Computed values

* near-interface V_O–F defect in the m-HfO₂(001)/a-SiO₂ stack, 2.0 Å into the amorphous SiO2 from interface 1: DFT (r2SCAN) (remark: one site in one model; a nearby site is lower; a lower state of another sort isn't counted; the passivant doesn't stay bonded at the defect; not checked against measurements) Eb(F) at constant q = 0 (vs. free F atom, Eb > 0 means bound) 5.60 eV
* defect complex of N_O and F near the interface of amorphous Al₂O₃ on amorphous InGaZnO₄, 6.5 Å into the amorphous InGaZnO4 from interface 1: hybrid DFT (HSE06) (remark: one site in one model; includes a wider rearrangement of the stack; not checked against measurements) Eb(F) at constant q = +2 (vs. free F atom, Eb > 0 means bound) 3.76 eV
* V_N + F near the SiO₂/GaN(11̄00) interface, 0.5 Å into the GaN from interface 1: DFT (r2SCAN) (remark: one site in one model; includes a wider rearrangement of the stack; the carrier is trapped on other atoms nearby; not checked against measurements) Eb(F) at constant q = 0 (vs. free F atom, Eb > 0 means bound) 5.40 eV, energy released on binding a free F atom with the Fermi level at the bottom of the GaN conduction band 5.40 eV
* V_O–F complex near the interface of Al₂O₃ with As-terminated In₀.₅Ga₀.₅As(001), 5.2 Å into the amorphous Al2O3 from interface 1, the upper As-terminated (001) face of In0.5Ga0.5As against Al2O3: DFT (r2SCAN) (remark: one site in one model; a lower structure may be missing; not checked against measurements) energy released on binding a free F atom when EF lies at the top of the In₀.₅Ga₀.₅As valence band 6.29 eV, F binding energy relative to the gas-phase atom (positive when bound, EF midway between the VBM and CBM of In₀.₅Ga₀.₅As) 6.38 eV, energy released on binding a free F atom with the Fermi level at the bottom of the In₀.₅Ga₀.₅As conduction band 6.48 eV
* interfacial N dangling bond backed by two Ga and one Al, with F added, in SiO₂ on the polar faces of Al₀.₂₅Ga₀.₇₅N, 1.1 Å into the Al0.25Ga0.75N from interface 2, the N face, (000-1), of Al0.25Ga0.75N against SiO2: hybrid DFT (HSE06) (remark: one site in one model; the site was built around H, so may be tight; a lower structure may be missing; the passivant doesn't stay bonded at the defect; the defect moves or rebonds away from this site; not checked against measurements) Eb(F) at constant q = -1 (vs. free F atom, Eb > 0 means bound) 1.75 eV, energy released on binding a free F atom with the Fermi level at the bottom of the Al₀.₂₅Ga₀.₇₅N conduction band 3.09 eV
* a regular C-C bond with added F near the interface of SiO2 on the polar faces of 4H-SiC (model 4), 1.1 Å into the 4H-SiC from interface 1, the Si face, (0001), of 4H-SiC against SiO2: DFT (r2SCAN) (remark: one site in one model; the passivant doesn't stay bonded at the defect; the defect moves or rebonds away from this site; not checked against measurements) Eb(F) at constant q = 0 (vs. free F atom, Eb > 0 means bound) 2.02 eV, E_bind relative to an isolated F atom (Fermi energy at the 4H-SiC VBM, positive for exothermic binding) 3.20 eV
* defect complex of Al_Ga and F near the interface of amorphous HfO₂ on amorphous InGaZnO₄, 1.0 Å into the amorphous InGaZnO4 from interface 1: hybrid DFT (HSE06) (remark: one site in one model; the passivant doesn't stay bonded at the defect; includes a wider rearrangement of the stack; not checked against measurements) Eb(F) at constant q = 0 (vs. free F atom, Eb > 0 means bound) 2.04 eV, energy gain on capture of a free F atom (positive if bound), Fermi level at the a-InGaZnO₄ valence band maximum 4.46 eV, binding energy of F relative to a free F atom (positive if bound), Fermi level at midgap of amorphous InGaZnO₄ 3.14 eV
* defect complex of C_O and F near the interface of amorphous HfO₂ on amorphous In₂O₃, 2.3 Å into the amorphous In2O3 from interface 1: hybrid DFT (HSE06) (remark: one site in one model; includes a wider rearrangement of the stack; a lower state of another sort isn't counted; an unsure charge correction; not checked against measurements) energy gain on capture of a free F atom (positive if bound), Fermi level at the a-In₂O₃ valence band maximum 1.80 eV, binding energy of F relative to a free F atom (positive if bound), Fermi level at midgap of amorphous In₂O₃ 2.82 eV, detachment energy of fluorine as a free atom when the Fermi level lies at the conduction band edge of amorphous In₂O₃ 3.84 eV
* an O vacancy with added F near the interface of Al2O3 on GaN(0001), 1.1 Å into the amorphous Al2O3 from interface 1, the Ga face, (0001), of GaN against Al2O3: hybrid DFT (HSE06) (remark: one site in one model; not checked against measurements) Eb(F) at constant q = 0 (vs. free F atom, Eb > 0 means bound) 5.27 eV